First-principles data

| compound | symmetry | system | theory | result |
|---|---|---|---|---|
| V2CdC | P-3m1 | (0001) surface | r²SCAN | specific surface energy 0.62 J m-2 |
| Nb31CrGe15B | Cm | - | PBEsol | B0 195 GPa |
| Si18S35 | P1 | - | r²SCAN+rVV10 | shear modulus 23 GPa; tensile modulus 56 GPa |
| Ba7Bi7O18 | R-3 | - | r²SCAN+U | cell volume per atom 18.6 A^3/atom |
| NiCuZnSn | F-43m | - | r²SCAN | density ρ 9.06 g/cm^3; decomposition energy (negative if stable) 138 meV atom⁻¹; energy of cohesion 3.34 eV atom⁻¹; density of states at the Fermi level 0.24 per eV per atom |
| Ta8W7Au6 | I4/mmm | (001) face | r²SCAN | WF 4.96 eV |
| Ta3Se2 | I4/mmm | - | r²SCAN | cell volume per atom 20.1 A^3/atom |
| Ni9Al8Si8 | F-43m | - | r²SCAN | net magnetization 0.00 μ_B/atom |